First-principles data

Cl6PdRa in R-3m, #166 was studied in GGA-PBEsol, where its elastic constant C13 equals 19.03 GPa, its elastic constant C33 equals 70.20 GPa, its elastic constant C44 equals 12.64 GPa, its Poisson's ratio (Voigt–Reuss–Hill average) equals 0.313, its aggregate compressional wave velocity VP equals 2.975 km s⁻¹ and its transverse sound velocity vt of the polycrystalline aggregate equals 1.553 km s⁻¹.

1T-Te2Ti was studied in vdW-DF3-opt1, where its elastic constant C13 equals 19.79 GPa, its elastic constant C33 equals 50.60 GPa, its elastic constant C44 equals 21.32 GPa and its Poisson's ratio (Voigt–Reuss–Hill average) equals 0.236.

AlCaCu2 in R-3m, #166 was studied in r²SCAN, where its elastic constant C13 equals 18.08 GPa, its elastic constant C33 equals 88.83 GPa, its elastic constant C44 equals 16.89 GPa, its Poisson's ratio (Voigt–Reuss–Hill average) equals 0.265, its aggregate compressional wave velocity VP equals 5.080 km s⁻¹ and its transverse sound velocity vt of the polycrystalline aggregate equals 2.873 km s⁻¹.

Within GGA-PBEsol, CdCl6K2Sn in R3, #146 is found to have an elastic constant C13 of 23.54 GPa, an elastic constant C33 of 28.27 GPa, an elastic constant C44 of 10.09 GPa, a Poisson's ratio (Voigt–Reuss–Hill average) of 0.372, an aggregate compressional wave velocity VP of 3.603 km s⁻¹ and a transverse sound velocity vt of the polycrystalline aggregate of 1.629 km s⁻¹.

La2Mg in I4/mmm, #139 was studied in HSE, where its elastic constant C13 equals 21.39 GPa, its elastic constant C33 equals 27.65 GPa, its elastic constant C44 equals 26.73 GPa, its Poisson's ratio (Voigt–Reuss–Hill average) equals 0.235, its aggregate compressional wave velocity VP equals 3.187 km s⁻¹ and its transverse sound velocity vt of the polycrystalline aggregate equals 1.876 km s⁻¹.

Within optB88-vdW, IrPb in P63/mmc, #194 is found to have an elastic constant C13 of 118.4 GPa, an elastic constant C33 of 201.0 GPa, an elastic constant C44 of 75.47 GPa, a Poisson's ratio (Voigt–Reuss–Hill average) of 0.360, an aggregate compressional wave velocity VP of 3.494 km s⁻¹ and a transverse sound velocity vt of the polycrystalline aggregate of 1.635 km s⁻¹.

Within GGA-PBEsol, Au2Cs3I in P4/mmm, #123 is found to have an elastic constant C13 of 9.20 GPa, an elastic constant C33 of 21.64 GPa, an elastic constant C44 of 8.89 GPa, a Poisson's ratio (Voigt–Reuss–Hill average) of 0.252, an aggregate compressional wave velocity VP of 1.968 km s⁻¹ and a transverse sound velocity vt of the polycrystalline aggregate of 1.133 km s⁻¹.

Ru2WZn in P4/mmm, #123 was studied in GGA-PBEsol, where its elastic constant C13 equals 196.8 GPa, its elastic constant C33 equals 341.7 GPa, its elastic constant C44 equals 120.5 GPa, its Poisson's ratio (Voigt–Reuss–Hill average) equals 0.337, its aggregate compressional wave velocity VP equals 5.319 km s⁻¹ and its transverse sound velocity vt of the polycrystalline aggregate equals 2.638 km s⁻¹.